When amorphous indium-silicon oxide with a cation ratio of In:Si = 14:1 is calculated with r2SCAN (remark: a learned potential made the glass; not checked against measurements), the share of In atoms with coordination number 4 is 2 %, the share of In atoms with coordination number 5 is 37 %, the share of In atoms with coordination number 6 is 58 % and the share of In atoms with coordination number 7 is 3 %. We ran r²SCAN-D4//ωB97X-D3(BJ) on the gas-phase dissociative electron attachment e⁻ + AlMe3(SMe2) → AlMe2(SMe2) + CH3⁻ (remark: not checked against measurements) and found that its thermochemical threshold energy at 0 K is 3.41 eV. When a vacant nitrogen site adjacent to boron on the silicon site in beta-silicon nitride (space group #176) (charge 0, on the N site with 3 Si at 1.73 Å, atom: N with 1 B at 1.47 Å and 2 Si at 1.76 Å, 1.5 Å from the defect) is calculated with HSE06 ΔSCF on r²SCAN geometries (remark: such values missed their lab check), the core-level N 1s binding-energy shift (relative to the same site in the perfect crystal) is 0.26 eV and the core-level N 1s binding-energy shift (relative to the mean over N's sites in the perfect crystal) is 0.36 eV. When atomic O adsorbed on a free monolayer of h-BN (coverage 0.74 per nm²) is calculated with rev-vdW-DF2//r²SCAN+rVV10 (remark: not checked against measurements), the adsorption energy (negative if bound) is -1.96 eV and the adsorption energy (against half a free O2 molecule) is 1.12 eV. We ran HSE06 ΔSCF on r²SCAN geometries on a Zn atom (neighbours O at 1.92, 1.96, 1.96 and 2.03 Å; nearest metal In at 2.91 Å) in amorphous InGaZnO4 of low density (5.53 g/cm³) (defect-free, quenched sample 2) (remark: not checked against measurements; a learned potential made the glass) and found that its core-level Zn 2p binding-energy shift (relative to its element's mean in the defect-free film) is -0.01 eV. We ran r2SCAN on interstitial Cr in ZrO2 (space group P42/nmc) (remark: this charge state isn't settled) and found that its distance from the Cr atom to its nearest neighbour, O (charge +6) is 1.71 Å, its distance from the Cr atom to its nearest neighbour, O (charge +5) is 1.79 Å, its distance from the Cr atom to its nearest neighbour, O (charge +2) is 1.94 Å, its distance from the Cr atom to its nearest neighbour, O (charge +1) is 2.01 Å and its distance from the Cr atom to its nearest neighbour, O (charge 0) is 2.02 Å. We ran r²SCAN+rVV10 on the 12-cation-layer α-Al2O3(10-10) slab (corundum, R-3c) in vacuum (indexed on a 4.8 × 4.8 × 13.0 Å cell, with 6 HF taken up on each face per 62 Å² cell) (remark: not checked against measurements) and found that its mean bond length of F bound to 1 cation (at the surface) is 1.71 Å, its mean Bader charge of F bound to 1 cation (at the surface) is -0.85 e, its mean bond length of F bound to 2 cations (at the surface) is 1.81 Å, its mean Bader charge of F bound to 2 cations (at the surface) is -0.88 e, its mean bond length of F bound to 3 cations (at the surface) is 1.97 Å and its mean Bader charge of F bound to 3 cations (at the surface) is -0.90 e. We ran r²SCAN ΔSCF on HSE06 geometries on a Ge atom (bonded to 3 Si at 2.38 to 2.39 Å and 1 Ge at 2.43 Å; 7.7 Å into the Si0.75Ge0.25 from the interface) in a stack of SiO2 on (001)-oriented Si0.75Ge0.25 strained to match the silicon lattice (remark: atoms' shifts narrowly missed their lab check; one small model of the interface; the alloy is an ordered stand-in) and found that its core-level Ge 2p binding-energy shift (relative to the mean line inside the Si0.75Ge0.25) is 0.00 eV. We ran r²SCAN on HSE06 geometries on a divacancy (V2) in diamond-cubic germanium (space group #227) (at the measured lattice, charge -2, spin 1, about C2h symmetry, nucleus: Ge with 4 Ge at 2.45 to 2.46 Å, 6.71 Å from the atom with the most spin, mean of 2 alike) (remark: the ground state is unsure; probably depends on the cell's size) and found that its net spin on the atom (in its Voronoi cell) is 0.013 electrons. We ran harmonic transition-state theory on r²SCAN+rVV10//rev-vdW-DF2 on the step in which adsorbed TaF5 and adsorbed AlH3 react to give adsorbed AlH3F and adsorbed TaF4 on Al-terminated Al3Ta(110) (remark: the same calculation in rev-vdW-DF2 missed its lab check on barriers) and found that its log10 of the forward rate constant in s⁻¹ (200 °C, per site at unit coverages) is 8.5, its log10 of the forward rate constant in s⁻¹ (300 °C, per site at unit coverages) is 9.3, its log10 of the forward rate constant in s⁻¹ (400 °C, per site at unit coverages) is 9.9 and its log10 of the backward rate constant in s⁻¹ (300 °C, per site at unit coverages) is 8.0. When the gas-phase reaction AsH2(NMe2) → AsH3 + MeN=CH2 is calculated with PBE0-D3(BJ), the magnitude of the transition state's imaginary frequency is 740 cm-1, the C-H distance in the transition state (breaking bond) is 2.179 Å, the As-N distance in the transition state (breaking bond) is 1.958 Å and the As-H distance in the transition state (forming bond) is 2.008 Å. When the reaction C3H9OSi* + H2 → C3H10OSi + H* at a full inhibitor layer of (dimethylamino)trimethylsilane (bound by SiMe3(NMe2) + H* → SiC3H9* + C2H7N; 2.7 per nm²) on amorphous MoO3 slab with a surface OH density of 4.1 per nm², modeling the native oxide on molybdenum (1.46 nm² cell) is calculated with r²SCAN+rVV10 (remark: one patch of a glass that a learned potential made), the H-O distance at the transition state (a bond that the reaction forms) is 1.29 Å, the H-Mo distance at the transition state (a bond that the reaction forms) is 1.98 Å, the H-H distance at the transition state (a bond that the reaction breaks) is 0.94 Å, the O-Mo distance at the transition state (a bond that the reaction breaks, shorter of two) is 2.19 Å, the O-Mo distance at the transition state (a bond that the reaction breaks, longer of two) is 3.06 Å and the lower bound on the transition state's imaginary frequency is 708 cm-1. We ran harmonic transition-state theory on RPBE//rev-vdW-DF2 on the reaction CH3C(N)NC* → CH3CN* + CN* on Al/Co-terminated CoAl(110) (remark: the program warned about an electronic state) and found that its log10 of the forward rate constant in s⁻¹ (200 °C) is 2.1, its log10 of the forward rate constant in s⁻¹ (300 °C) is 4.0 and its log10 of the forward rate constant in s⁻¹ (400 °C) is 5.3. When a vacant platinum site in cubic platinum dialuminide (PtAl2) (space group #225) is calculated with RPBE + defect scattering theory (remark: not checked against measurements; spin-orbit coupling would change it), the residual resistivity in the dilute limit is 7.00 μΩ cm per at.%. We ran optB88-vdW//rev-vdW-DF2 on the reaction Ti(CH3CH(CH3)O)4(NH3)* → Ti(CH3CH(CH3)O)4(NH2)* + H* on N/Ti-terminated TiN(100) (remark: this method puts whole depositions too far uphill) and found that its reaction energy (each species adsorbed separately) is -0.05 eV. When the reaction MoO2Br2 → MoO2Br* + Br* at a full inhibitor layer of bis(dimethylamino)dimethylsilane (bound by SiMe2(NMe2)2 → SiC6H17N2* + ½ H2; 2.0 per nm²) on bare Mo(110) (1.54 nm² cell, gas at 10 Pa) is calculated with transition-state theory on rev-vdW-DF2//r²SCAN+rVV10 (remark: not checked against measurements; from a constrained structure, not a true saddle; the adsorbed precursor is ionized, so this holds only at about one per cell; the inhibitors move aside, over an unknown barrier; the rate leaves out the wait in a deeper state, so may be far too fast; the top may be a constrained point on the way into the layer; with estimated vibrations), the Arrhenius activation energy of the reaction from the adsorbed state (400 °C) is 0.37 eV and the log10 of the rate constant of the reaction from the adsorbed state in s⁻¹ (400 °C) is 9.6. We ran r²SCAN + T-matrix and Boltzmann transport on calcium on the silicon site in 4H-silicon carbide (4H polytype, quasi-cubic (k) Si site, charge +1, 3 unpaired electrons, no free-carrier scattering, 1e20 defects/cm³, averaged over directions) (remark: this method missed its lab check on dopants that give free carriers; leaves out scattering by the defect's spin or reorientation) and found that its lattice thermal conductivity at 300 K (with only the defect's mass change) is 371 W/(m K). We ran r²SCAN-D4//PBE0-D3(BJ) on the gas-phase reaction SiMe3(NHSiMe3) + NH3 → SiMe2(NH2)(NHSiMe3) + CH4 and found that its reaction enthalpy at 298 K is -67.8 kJ/mol. We ran rev-vdW-DF2 on the elementary step HCOO* + * → HCO* + O* on Ru(0001) and found that its C-O distance in the transition state (breaking bond) is 1.68 Å, its magnitude of the transition state's imaginary frequency (rigid slab) is 408 cm-1, its net Bader charge on the adsorbate in the transition state is -0.98 e and its zero-point correction to the forward barrier is -0.08 eV. When Mo self-diffusion along the coincidence interface of Mo(110) with bcc Ta(110) (matched at 9:8 surface cells, rotated by 19.5°, Ta strained by 1.1% and 1.1%) is calculated with r2SCAN (remark: this method missed its lab check; an idealized interface; metastable, as the host can rebuild around the defect; an atom of the conductor has entered the other material), the activation energy including any defect formation (along [-111]) is 4.75 eV and the activation energy including any defect formation (along [1-12]) is 4.75 eV. When an O atom (in C4H10AlO4; bonded to C and Al; accepting an H bond from O) of the adsorbed product of the step O-AlMe(OiPr)* + O3 → O-AlMe(OCMe2-OOOH)* (earlier: AlMe2(OiPr) monomer binds at O-H and loses Me as CH4) on α-cristobalite SiO2(101) with 4.9 Q³ silanols/nm² (coverage 0.61 per nm²) is calculated with PBEsol ΔSCF on r²SCAN+rVV10 geometries (remark: its lab check passed, but had no case like this; the product may have lower forms), the core-level O 1s binding energy (from the vacuum level of the adsorbate-free surface, calibrated to one measured line) is 537.11 eV and the core-level O 1s binding-energy shift (relative to the substrate's own line) is -0.83 eV. We ran HSE06 on silicon on the hafnium site in monoclinic hafnium oxide (space group #14) (charge -1, spin 1/2, about C1 symmetry, nucleus: O with 3 Hf at 2.07 to 2.15 Å, 2.66 Å from the atom with the most spin) and found that its net p spin on the atom (in its PAW sphere) is 0.017 electrons. We ran LC-ωPBE-D3(BJ)/SMD//B3LYP-D4 on the aqueous cleavage of the Si-O bond of Si(OH)2F-OSi(OH)3 (a cluster model of SiO2) by water (helped by acetic acid) (3 further explicit waters, etchant at 1 mol/L, associative path) (remark: this method missed its lab check) and found that its Gibbs energy barrier at 25 °C (largest rise from the reactants or any minimum reached first) is 52.3 kJ/mol and its log10 of the Eyring rate per bond in s⁻¹ (25 °C, 1 mol/L of etchant) is 3.6. When the reaction Ni(acac)* + H* → Ni* + Hacac* on Al/Ni-terminated NiAl(110) (Hacac: acetylacetone (enol), acac: acetylacetonate) is calculated with r²SCAN+rVV10//rev-vdW-DF2 (remark: the same calculation in rev-vdW-DF2 missed its lab check; the saddle is only one stage's, and another may be higher; DFT didn't follow the whole path), the activation barrier from the separately adsorbed reactants is 1.97 eV.